| Compound | Case | Method | Remark | Apparent barrier (transition state vs. separated reactants) [eV] | Activation barrier relative to the adsorbed state [eV] |
|---|---|---|---|---|---|
| clean (100)-oriented TiN surface | reaction [C4H10O3P]* + Mo(PhEt)2 → [C4H10O3P]Mo(PhEt)* + PhEt (Mo(PhEt)2 = bis(ethylbenzene)molybdenum) at a full inhibitor layer of butylphosphonic acid (bound by BuPO3H2 → PC4H10O3* + ½ H2; 5.6 per nm²), less one molecule per cell,, 1.78 nm² of surface per supercell | rev-vdW-DF2//r2SCAN+rVV10 | not checked against measurements; from a constrained structure, not a true saddle; its electronic state is in doubt | 5.30 | 5.80 |